amorphous InGaZnO4, O atom (neighbours Ga at 1.85 Å (which has 5 O), In at 2.18 Å (6 O), In at 2.27 Å (6 O), In at 2.45 Å (4 O); 2.81 Å from the defect) at interstitial H (charge -1; as H on metal; nearest metals In at 1.8 Å, Zn at 2.0 Å, Ga at 2.9 Å, Ga at 3.0 Å and Ga at 3.2 Å) by LAK ΔSCF on r2SCAN geometries (remark: not checked against measurements; a learned potential made the glass; usually not the lowest form at this charge; includes a lasting rearrangement of the glass; without the cell's charged background, about 0.2 eV higher per unit of positive charge) → ΔEB(O 1s) with respect to the pristine-film O average -0.03 eV
amorphous SiO2 with 4.1 Si-CH3 per nm², O atom (in a molecule with no bond to the surface; bonded to S; one of 2 alike) of intact adsorbed MeSO3H, coverage 0.69 per nm² by r2SCAN ΔSCF on r2SCAN+rVV10 geometries (remark: not checked against measurements; one small patch, and a learned potential made the glass) → O 1s binding energy minus that of O bonded to S in gaseous CH3SO3H -1.69 eV, initial-state part of the O 1s shift (relative to O bonded to S in gaseous MeSO3H) -0.73 eV, final-state (screening) part of the O 1s shift (relative to O bonded to S in gaseous MeSO3H) -0.96 eV